Calculated properties

| compound | symmetry | system | theory | remark | surface energy σ [J m⁻²] | experiment |
|---|---|---|---|---|---|---|
| WMoN(110) surface | Imma, #74 | film 4.5 angstroms in thickness | PBE | doubtful: it includes the strain energy of another functional's geometry | 2.7 | - |
| Zn6SSe5 | Cm | (010) surface, 18.1 Å film | Stillinger-Weber (force field) | - | 1.0 | - |
| ferroelectric sodium nitrite(010) surface | - | film 10.8 angstroms in thickness | MS2 | doubtful: it includes the strain energy of another functional's geometry | 0.4 | - |
| CaAlAs(11-20) surface | P3m1, #156 | film 5.9 angstroms in thickness | r²SCAN | doubtful: it includes the strain energy of another functional's geometry | 0.7 | - |
| TaGa2Al | I-4m2 | (100) surface, 5.7 Å film | PBE | doubtful: it includes the strain energy of another functional's geometry | 1.8 | - |
| D019 yttrium trialuminide(0001) surface | P63/mmc, #194 | film 6.8 angstroms in thickness | PBEsol | - | 1.3 | - |
| PdNi4 | R-3m | (10-11) surface, 8.9 Å film | PBE | - | 1.9 | - |
| ilmenite-type ZnTiO3 | R-3 | (0001) surface, 4.6 Å film | r²SCAN | - | 0.8 | - |
| In2Al5(100) surface | C2/m, #12 | film 8.9 angstroms in thickness | RPBE | - | 0.7 | - |
| Hf2ZrCN2(10-10) surface | P-3m1, #164 | film 8.4 angstroms in thickness | PBEsol | doubtful: it includes the strain energy of another functional's geometry | 3.1 | - |
| B2 TiRu(110) surface | - | film 6.5 angstroms in thickness | PBE | - | 2.5 | - |
| theta-CuGa2 | P4/mmm | (001) surface, 17.3 Å film | LDA | doubtful: it includes the strain energy of another functional's geometry | 1.2 | - |
| CuPt-ordered Ga2AsSb | R3m | (11-20) surface, 8.3 Å film | PBEsol | - | 0.6 | - |
| L10 NiFe | P4/mmm | (101) surface, 6.1 Å film | PBE | doubtful: it includes the strain energy of another functional's geometry | 2.4 | - |
| CoNiCu(010) surface | Imm2, #44 | film 8.8 angstroms in thickness | MACE-MPA-0 (machine-learned potential) | - | 2.1 | - |
| K3BrI2(10-10) surface | P-3m1, #164 | film 17.2 angstroms in thickness | PBE | - | 0.2 | - |
| Heusler VMn2Al(110) surface | Fm-3m, #225 | film 8.1 angstroms in thickness | PBE | doubtful: it includes the strain energy of another functional's geometry | 2.4 | - |
| TiTaSiGe | Pmn21 | (100) surface, 3.5 Å film | PBE | - | 1.7 | - |
| TiGeSi(110) surface | F222, #22 | film 4.2 angstroms in thickness | PBEsol | - | 1.9 | - |
| ordered Hf0.5Zr0.5O2(100) surface | P21, #4 | film 5.1 angstroms in thickness | PBE | - | 1.4 | - |
| gallium antimonide (GaSb) | - | (110)-oriented surface, film 17.1 angstroms in thickness | r²SCAN | - | 0.6 | - |
| ordered In0.5Ga0.5N(110) surface | I-42d, #122 | film 5.1 angstroms in thickness | PBEsol | doubtful: it includes the strain energy of another functional's geometry | 1.7 | - |
| vacancy-ordered double perovskite cesium hexabromoplatinate(110) surface | - | film 11.3 angstroms in thickness | r²SCAN | - | 0.1 | - |
| ZrO2 | P42/nmc | (100) surface, 3.6 Å film | rigid-ion Morse (force field) | doubtful | 2.2 | ZrO2 (tetragonal, P42/nmc): mean surface energy = 0.9 J/m² (powder, nanostructure, surface enthalpy, nanocrystalline, area from XRD crystallite size, oxide melt solution calorimetry) |